First-principles data

r2SCAN run on Sc12Ni5Al (space group No. 71), (110) facet, without spin polarization finished: surface formation energy = 1.43 J m-2
r2SCAN+rVV10 run on HgCd2Te3 (space group No. 156), (11-20) facet finished: surface formation energy = 0.34 J m-2
r2SCAN+rVV10 run on Cs2SiSe4 (space group No. 12) finished: formation enthalpy = -1.05 eV/atom
r2SCAN run on Y2Pt (space group No. 62) finished: equilibrium crystal shape (ECS) elongation = 1.07, flatness of the equilibrium crystal shape = 1.043, percentage of total facet area from the dominant form in the equilibrium morphology = 25 %, average surface energy of the equilibrium crystal shape = 1.16 J m-2, energy of formation for a particle 5 nanometres in size = -0.768 eV/atom, Wulff crystal sphericity = 0.95
r2SCAN+rVV10 run on CaC4N6 (space group No. 58) finished: atomic volume = 17.1 A^3/atom
r2SCAN+rVV10 run on Sn4Se4Br (space group No. 87) finished: mass density = 5.59 g cm⁻³, energy above the convex hull of competing phases = 58 meV atom⁻¹, cohesive energy Ec = 3.38 eV/atom, density of states at the Fermi level = 0.29 per eV per atom
G0W0 from r2SCAN run on Mg3MoN4 (space group No. 31), start: r²SCAN finished: minimum direct gap from r²SCAN-based G₀W₀ = 4.89 eV, minimum direct gap minus fundamental gap from G0W0 on top of r2SCAN = 0.07 eV
r2SCAN run on HoRuSi2 (space group No. 11) (remark: −2.32 eV on another face) finished: ΔE_ads(CO) at the r²SCAN level = -1.36 eV
r2SCAN run on Ga7AlP8 (space group F-43m) finished: optical dielectric constant calculated with r2SCAN = 9.13
r2SCAN run on Mg3RhSn (space group No. 63), (023) facet finished: surface formation energy = 1.00 J m-2
r2SCAN run on Hf15OsGe16 (space group No. 8), without spin polarization finished: mass density = 11.60 g cm⁻³, cohesive energy Ec = 5.76 eV/atom, density of states at the Fermi level = 0.372 per eV per atom
r2SCAN run on Co3Ni13 (space group No. 38) finished: mass density = 9.24 g cm⁻³, energy above the convex hull of competing phases = 38 meV atom⁻¹, cohesive energy Ec = 4.64 eV/atom, density of states at the Fermi level = 1.31 per eV per atom
HSE06 run on Sc2OSe2 (space group No. 12) finished: computed band gap Eg = 1.97 eV
HSE06 with independent particles run on zirconium(IV) molybdate (space group No. 12), wavelength: 589 finished: α_HSE06(589 nm) = 0 per μm, ion-clamped IPA dielectric constant computed on HSE06 bands = 3.88, constringence from HSE06 hybrid-functional bands = 25.7
HSE06 run on Sr2GaSbO6 (space group No. 87) (remark: or more) finished: HSE06 minimum direct CB1–CB2 splitting near the CBM = 3 eV
r2SCAN run on NdAsTe (space group No. 62), (102) facet finished: surface formation energy = 0.72 J m-2
r2SCANh run on LiAg17In9Al9O36 (space group No. 156) finished: computed band gap Eg = 2.02 eV
r2SCAN (on a learned potential's structures, which DFT didn't relax again where its forces were small, with any size correction from that potential's own relaxations) run on Lu2Sn2O7 (space group Fd-3m), ion: Cu, by: interstitial, directions: 1 (remark: here with no correction for the supercell's size) finished: diffusion barrier of interstitial copper along the most favourable path = 1.636 eV
r2SCAN+rVV10 run on La8Te2S2I5 (space group P-3m1) finished: mass density = 6.14 g cm⁻³, cohesive energy Ec = 4.80 eV/atom, density of states at the Fermi level = 0.634 per eV per atom
r2SCAN run on Ca2Pt6Ge (space group C2/m), interstitial Be finished: Eb of one added Be atom = -0.27 eV, partial atomic volume of a single added Be atom = 6.2 Å³, Be-induced change in net cell magnetic moment (one atom added) = 0.00 Bohr magnetons
HSE06 with spin-orbit coupling run on BGO (bismuth orthogermanate) finished: Eg,dir − Eg (HSE06+SOC) = 0.05 eV, decrease in the HSE06 bandgap on including SOC = 0.47 eV
r2SCAN run on Zr2Co3Ge4 (space group No. 64), (101) facet finished: vacuum work function = 4.31 eV
r2SCAN run on Zr5Rh2In4 (space group No. 55), (120) facet finished: vacuum work function = 3.99 eV
RPBE run on Ni3RhGe4 (space group P21/m), (102) surface, no spin finished: surface formation energy = 1.19 J m-2
r2SCAN run on Tm3Mg2Al (space group No. 164), (10-10) facet finished: vacuum work function = 3.47 eV
r2SCAN+rVV10 run on half-Heusler niobium iron antimonide, (110) facet finished: semi-local DFT electron affinity (EA) = 3.61 eV, semilocal ionisation potential IP = E_vac − EV = 4.35 eV
r2SCAN+rVV10 run on La6Ga11TaO28 (space group No. 5) finished: formation enthalpy = -2.80 eV/atom
r2SCAN run on Hg15Cd16CoO16Se16 (space group No. 1) (remark: the magnetic order is undecided) finished: total magnetic moment per atom = 0.05 μB per atom
PBEsol run on Ta2Mo2C3 (space group No. 12) finished: shear modulus = 151 GPa, Young's modulus = 376 GPa
r2SCAN run on LiNdGeO4 (space group Pbcn) (remark: 4f moments left out) finished: volume occupied by the most loosely bound lithium atom = 1.3 Å³, change in net cell magnetisation due to a single neutral Li vacancy = 0.99 Bohr magnetons
HSE06 run on yttrium digermanate (space group No. 14) finished: computed minimum vertical gap between the valence and conduction bands = 5.79 eV
r2SCAN run on Fe5Ga2Si (space group No. 12) finished: formation enthalpy = -0.06 eV/atom